Task: estimate the RPBE//rev-vdW-DF2 result for Si2H6* → SiH3SiH2* + H* on Rh(111) at an hfac precoverage of 1.3 nm⁻² (1.57 nm² cell, hfac: hexafluoroacetylacetonate) (remark: it may split as it lands; no saddle was found on the path; further bonds break past the saddle; the reactant is unbound in this method, so this means little; the top lies below the separated reactants or products).
Answer: maximum energy along the proposed reaction path, relative to the adsorbed reactant -0.01 eV

Task: estimate the rev-vdW-DF2 result for the formation of SiN(C(CH3)(NCH(CH3)2))(CH(CH3)2)* and Cl* from SiClN(C(CH3)(NCH(CH3)2))(CH(CH3)2)* on the CoSi2(110) surface terminated by Co and Si atoms (remark: this method missed its lab check; an earlier saddle may be higher; no saddle was found on the path).
Answer: maximum energy along the proposed reaction path, relative to the adsorbed reactant 0.45 eV

Q: What does RPBE//rev-vdW-DF2 give for the reaction SiBrI2* → SiBrI* + I* on Si-terminated ZrSi2(021) (axes c < a < b) (remark: no saddle, as the path falls straight to the products; the top lies below the separated reactants or products)?
A: The maximum energy along the proposed reaction path, relative to the adsorbed reactant is -0.02 eV.

Q: What does r2SCAN+rVV10//rev-vdW-DF2 give for the reaction Al(CH3CH(CH2)CH3)2(EtCp)* → Al(CH3CH(CH2)CH3)2* + (EtCp)* on Al-terminated RuAl(100) (remark: the same calculation in rev-vdW-DF2 missed its lab check; an adsorbate's ring lies on the surface, and has nearly left its metal; no saddle, and the path may rise further)?
A: The maximum energy along the proposed reaction path, relative to the adsorbed reactant is 0.09 eV.

Task: estimate the rev-vdW-DF2 result for the reaction SiClI* → SiI* + Cl* on Si/Ti-terminated C54-TiSi2(131) (axes a < b < c) (remark: this method missed its lab check; no saddle was found on the path).
Answer: maximum energy along the proposed reaction path, relative to the adsorbed reactant 0.00 eV

Q: What does RPBE//rev-vdW-DF2 give for the reaction Cu(Me-amd)* → Cu(CH3NC(CH3)NCH2)* + H* on Al-terminated θ-CuAl2(001) precovered with 15.7 Al per nm² (1.46 nm² cell, Me-amd: N,N'-dimethylacetamidinate) (remark: the surface itself rearranges; an adsorbed state may be short-lived; no saddle was found on the path)?
A: The maximum energy along the proposed reaction path, relative to the adsorbed reactant is 1.58 eV.

Task: estimate the r2SCAN+rVV10//rev-vdW-DF2 result for WF6* dissociation to WF5* + F* over F-precovered (14.5 nm⁻²), Si-terminated tetragonal WSi2(112) (1.24 nm² cell) (remark: the same calculation in rev-vdW-DF2 missed its lab check on clean surfaces' barriers; the surface itself rearranges; the layer rearranges into a lower form than its reference; the barrier may be too high, as the path starts above the reactants' lowest state; counts from the reactant's rearranged layer; the top may be too high, as its layer is in a higher form than the reactant's; may include a further rebuilding of the surface; no saddle, and the path may rise further).
Answer: maximum energy along the proposed reaction path, relative to the adsorbed reactant 1.31 eV

Q: What does RPBE//rev-vdW-DF2 give for the elementary step AlClI2* → AlI2* + Cl* on CoAl(110) (Al/Co termination) precovered with 6.6 Cl nm⁻² (0.91 nm² cell) (remark: the layer rearranges into a higher form than its reference, and a lower one may exist; the program warned about an electronic state; no saddle was found on the path; the reactant is unbound in this method, so this means little)?
A: The maximum energy along the proposed reaction path, relative to the adsorbed reactant is 0.68 eV.

Task: estimate the optB88-vdW//rev-vdW-DF2 result for MoO2(acac)2* → MoO(acac)2* + O* on Mo(321) with 7.8 H/nm² preadsorbed (1.67 nm² cell, acac: acetylacetonate) (remark: the same calculation in rev-vdW-DF2 missed its lab check on clean surfaces' barriers; the barrier may be far too high, as the path may not begin at the reactant's lowest pose; no saddle was found on the path).
Answer: maximum energy along the proposed reaction path, relative to the adsorbed reactant 1.02 eV and maximum energy along the proposed reaction path, relative to the gas-phase reactant -5.05 eV

Q: What does rev-vdW-DF2 give for the reaction Al(dmap)(CH3)* → Al(dmap)* + CH3* on Al-terminated NiAl(100) (dmap: 1-dimethylamino-2-propoxide) (remark: this method missed its lab check; no saddle was found on the path)?
A: The maximum energy along the proposed reaction path, relative to the adsorbed reactant is 0.18 eV.